Calculated properties

GGA-PBEsol run on Hf2SiGeO8 (space group I-4m2, No. 119) finished: average ε∞ = 4.123, mean long-wavelength refractive index = 2.031, birefringence n∥ − n⊥ relative to the optic axis = 0.088
N12 run on AuBO2 (space group C2/c, No. 15) finished: average ε∞ = 3.806, mean long-wavelength refractive index = 1.951
N12 run on ordered Rb0.8K0.2I (space group I4/mmm, No. 139) finished: average ε∞ = 2.702, mean long-wavelength refractive index = 1.644, birefringence n∥ − n⊥ relative to the optic axis = 0.002
r²SCAN run on Y3In3Se5S (space group Cm, No. 8) finished: average ε∞ = 8.335, mean long-wavelength refractive index = 2.887
GGA-PBEsol run on KNaSr2Br6 (space group R3) finished: average ε∞ = 2.867, mean long-wavelength refractive index = 1.693, birefringence n∥ − n⊥ relative to the optic axis = -0.001
GGA-PBEsol run on FrRbK2Br4 (space group P2/m, No. 10) finished: average ε∞ = 2.668, mean long-wavelength refractive index = 1.633
GGA-PBEsol run on K2NaInI4 (space group P2/m, No. 10) finished: average ε∞ = 3.837, mean long-wavelength refractive index = 1.959
LDA run on SnZrO3 (space group R-3, No. 148) finished: average ε∞ = 4.993, mean long-wavelength refractive index = 2.234, birefringence n∥ − n⊥ relative to the optic axis = -0.185
HLE16 run on RbK3Na2As2 (space group P3m1) (remark: doubtful) finished: average ε∞ = 5.177, mean long-wavelength refractive index = 2.275
SG4 run on CdSnGe2O6 (space group C2/c, No. 15) finished: average ε∞ = 5.045, mean long-wavelength refractive index = 2.246
GGA-PBEsol run on Cs2PtHgBr6 (space group I4/mmm, No. 139) (remark: doubtful) finished: average ε∞ = 9.004, mean long-wavelength refractive index = 3.001
GGA-PBEsol run on Sr2CaMgCl8 (space group Immm) finished: average ε∞ = 2.809, mean long-wavelength refractive index = 1.676
GGA-PBEsol run on Ca2Al2SiGeO8F2 (space group C2) finished: average ε∞ = 3.070, mean long-wavelength refractive index = 1.752
GGA-PBEsol run on Rb2ZrBrCl5 (space group I4mm) finished: average ε∞ = 3.166, mean long-wavelength refractive index = 1.779, birefringence n∥ − n⊥ relative to the optic axis = 0.027
GGA-PBEsol run on Sc3Al2As3Se3 (space group Pmm2, No. 25) finished: average ε∞ = 7.572, mean long-wavelength refractive index = 2.752
N12 run on Ca2Hf3O8 (space group C2/m, No. 12) finished: average ε∞ = 3.692, mean long-wavelength refractive index = 1.921
r2SCAN+D3(BJ) run on Zn3AsPO8 (space group P1) finished: average ε∞ = 3.248, mean long-wavelength refractive index = 1.802
GGA-PBEsol run on AcOCl (space group P4/nmm) finished: average ε∞ = 4.171, mean long-wavelength refractive index = 2.042, birefringence n∥ − n⊥ relative to the optic axis = -0.031
AK13 run on Al3In2P3Sb2 (space group Imm2, No. 44) finished: average ε∞ = 8.472, mean long-wavelength refractive index = 2.911
r²SCAN run on RbTeS2 (space group P1) finished: average ε∞ = 6.663, mean long-wavelength refractive index = 2.581
GGA-PBEsol run on BaCa2MgSnSiO8 (space group P3, No. 143) finished: average ε∞ = 3.662, mean long-wavelength refractive index = 1.914, birefringence n∥ − n⊥ relative to the optic axis = 0.059
GGA-PBEsol run on Ca3SnPb2Hg3O6Cl6 (space group Cm) finished: average ε∞ = 4.739, mean long-wavelength refractive index = 2.177
GGA-PBEsol run on Sr2InGa3O8 (space group R-3m) finished: average ε∞ = 4.209, mean long-wavelength refractive index = 2.052
GGA-PBEsol run on Zr4Au4AlGa3 (space group P-43m) (remark: doubtful) finished: average ε∞ = 22.65, mean long-wavelength refractive index = 4.759